DFT results

Crystal	Symmetry	Functional	V/N [Å³ per atom]
Nb6PtAl	Pm-3	PET-OMat-S (machine-learned potential)	17.7